First-principles data

CoFePdNi5 [P4/mmm] by PBE => density of states within about 0.2 eV of the Fermi level 1.335 states/eV per atom, spin polarisation near the Fermi level -76.99 %, largest spin moment on one atom 3.108 μB
Co1 Fe3 Ni1 Pt1 [P4mm] by PBEsol => density of states within about 0.2 eV of the Fermi level 0.965 states/eV per atom, spin polarisation near the Fermi level -63.44 %, largest spin moment on one atom 2.758 μB